Simulation summary

1. (1 1 0)-oriented ordered Ge0.5Si0.5O2 surface (I41md, no. 109), film thickness 4.3 Å: DFT-PBEsol electron affinity (EA) 5.58 eV
2. NbMo2WSe8 (Pmm2): r2SCAN+D3(BJ) average bond length from W to its 6 closest atoms 2.535 angstrom
3. RhIrO4 (Cmmm), neutral Ir vacancy, 24-atom cell, from the pure elements: DFT-PBEsol formation enthalpy 4.38 eV
4. ordered CdSe0.5Te0.5 (P3m1, no. 156): DFT-PBEsol computed band gap 0.19 eV
5. rutile-type RuO2, neutral missing ruthenium atom, O-rich case, periodic cell with 24 atoms: DFT (LDA) (remark: doubtful: it includes the strain energy of another functional's geometry) formation enthalpy -1.09 eV
6. (11-20)-oriented AlBN2 surface (R3m, no. 160), film thickness 8.6 Å: DFT-PBE computed band gap 2.46 eV
7. TiVO4 (Cmmm), (010) surface, 9.9 Å film: DFT-PBE mean distance to the closest neighbouring atom 1.897 angstrom, slab thickness d between the centres of the outermost atoms 8.976 angstrom, separation of the closest pair of atoms 1.802 angstrom
8. MnSb (P63/mmc): WC mean density of states in a window of roughly ±0.4 eV centred on EF 0.884 states/eV per atom, spin polarization near EF -34.40 %, largest local spin magnetic moment μ_spin 2.891 Bohr magnetons; vs observed: ordered moment = 3.3 μB (NiAs type, powder, for Mn, 293 K, magnetic form factor extrapolated to zero scattering vector, neutron diffraction)